r2SCAN run on BiSc in P63/mmc finished: bulk modulus = 63 GPa
r2SCAN+U run on V3AlO6F2 in Pmmn finished: calculated least direct gap = 0.94 eV
perturbation theory (r2SCAN) run on BeAg2GeO4 in I-4 finished: electronic permittivity, as AMSET was given it = 4.3
r2SCAN+rVV10 run on PtBaSe3 (10-10) in P63/mmc finished: ionization potential = 4.11 eV
r2SCAN+U run on Ni2(SO4)3 in R-3 finished: shear modulus = 37 GPa, Young's modulus = 85 GPa
r2SCAN run on Al3ZnAs3Se (120) in Pmn21 finished: surface energy = 0.53 J/m²
PBEsol run on VNb2Ge2 in P4/mbm finished: density = 8.14 g/cm³, energy above competing phases = 92 meV/atom, states at Fermi level = 0.71 per eV per atom
HSE06 with spin-orbit coupling run on PoSe3 in P2/m finished: band gap by HSE06 with spin-orbit coupling = 0.07 eV, inversion energy by HSE06 (negative if inverted) = -0.17 eV, topological band gap by HSE06 = 0.07 eV
Boltzmann equation in PET-MAD, on a structure that the potential relaxed and DFT didn't run on BiNiCoHf2CaSb2 in P3m1, temperature: 300 finished: mean lattice thermal conductivity at 300 K by the Boltzmann equation in a learned potential = 2.21 W/(m K), lattice thermal conductivity in its best direction at 300 K by the Boltzmann equation in a learned potential = 2.90 W/(m K), lattice thermal conductivity in its worst direction at 300 K by the Boltzmann equation in a learned potential = 0.83 W/(m K), ratio of the best direction's lattice thermal conductivity to the worst's at 300 K by the Boltzmann equation in a learned potential = 3.49, mean lattice thermal conductivity with one isotope of each element at 300 K by the Boltzmann equation in a learned potential = 2.22 W/(m K), mean width of the phonons, as a share of their frequency, at 300 K by the Boltzmann equation in a learned potential = 1.30 %
HSE06 run on InDyI3Br in Pc (remark: 4f levels left out) finished: calculated band gap = 3.10 eV
r2SCAN run on TcWTa2 in Fm-3m finished: volume = 16.4 Å³ per atom
Meep, on r2SCAN with the gap of HSE06 run on Al2In4AgLi5Te12 in I-4, gap: HSE06, wavelength: 248, period: 100, width: 27, height: 150 finished: wire-grid extinction ratio at 248 nm = 49.6 dB, wire-grid transmittance at 248 nm = 50 %
r2SCAN, intrinsic part, bands filled at 300 K run on OsWTa8Sb2 in P-4m2 finished: spin Hall conductivity in r2SCAN = -1217 ħ/e S/cm
HSE06 run on TaCdSrN3 in Cc (remark: without LO-TO splitting) finished: highest zone-center phonon frequency = 897 cm⁻¹
HSEsol run on In4BaSe7 in Pc finished: calculated least direct gap = 2.10 eV, calculated band gap with spin-orbit coupling = 2.01 eV, density = 5.28 g/cm³, energy above competing phases = 37 meV/atom
r2SCAN with the coupling to phonons run on Sc8AsSe7 in Fm-3m finished: Sommerfeld coefficient γ in r2SCAN = 30.83 mJ/(mol K²)
PBEsol run on Bi4PbPd2 in I4/mmm finished: logarithmic mean energy of the phonons that couple = 5.7 meV, London penetration depth without defects = 46 nm, coherence length without defects = 171 nm, spread of the superconducting gap over the Fermi surface = 37 %, product of λ and the phonons' mean square energy = 46 meV²
r2SCAN+rVV10 run on AlZr4S8 in F-43m finished: formation energy = -1.70 eV per atom
r2SCAN+rVV10 run on Ga2LiAsTe2 in I-4m2 finished: calculated least direct gap = 1.15 eV
r2SCAN+rVV10 run on Ga2LiSbTe2 in I-4m2 finished: shear modulus = 18 GPa, Young's modulus = 48 GPa
r2SCAN+rVV10 run on CdHgMgCs2Te4 in I222 finished: bulk modulus = 20 GPa
r2SCAN run on Ta2CaNaO4F in P-6c2 finished: shear modulus = 88 GPa, Young's modulus = 217 GPa
r2SCAN+rVV10 run on B1 PbS finished: calculated least direct gap = 0.59 eV [expt.: smallest direct gap = 0.41 eV (rocksalt, 300 K)]
r2SCAN run on Ti2CO in R-3m finished: shear modulus = 147 GPa, Young's modulus = 366 GPa
PBEsol run on chalcopyrite SnBeP2, temperature: 300 finished: lattice thermal conductivity in its best direction at 300 K by the Boltzmann equation in PBEsol = 32.09 W/(m K), mean lattice thermal conductivity with one isotope of each element at 300 K by the Boltzmann equation in PBEsol = 35.59 W/(m K), share of the heat-carrying phonons' scattering that is by four-phonon collisions at 300 K by the Boltzmann equation in PBEsol = 7.1 %, free path beyond which half of the heat is carried at 300 K by the Boltzmann equation in PBEsol = 431.1 nm, lattice thermal conductivity along a at 300 K by the Boltzmann equation in PBEsol = 32.09 W/(m K), lattice thermal conductivity along b at 300 K by the Boltzmann equation in PBEsol = 32.09 W/(m K)
HSE06 run on Al2Mg3SrSi2O10F2 in C2 finished: calculated least direct gap = 6.86 eV, density = 3.32 g/cm³
r2SCAN run on BAsO3 in Pa-3 finished: formation energy = -1.88 eV per atom
r2SCAN+rVV10 run on SnIn2MgN4 in Pmn21 finished: shear modulus = 60 GPa, Young's modulus = 158 GPa
r2SCAN run on Al4Ga2S9 in Cc finished: net magnetic moment = 0.00 μB per atom
r2SCAN run on MgNa2Te2 in Cmc21 finished: formation energy = -1.11 eV per atom
r2SCAN run on W2Pt2Ba5O15 in P321, no spin finished: calculated least direct gap = 1.33 eV
HSE06+D3 run on BiSb3As6 in R3m finished: density = 7.19 g/cm³, energy above competing phases = 23 meV/atom